Calculated properties

We ran DFT (PBEsol) on potassium sodium manganese fluoride (KNaMnF4) [I4mm] (remark: doubtful) and found that its directional harmonic mean hole mass ⟨1/m_h*⟩⁻¹ is 6.140 m₀ and its maximum atom-resolved spin moment is 4.021 μ_B.

We ran DFT (PBE) on AlB2-type calcium disilicide (remark: doubtful) and found that its average Fermi velocity is 6.756 10⁵ m/s.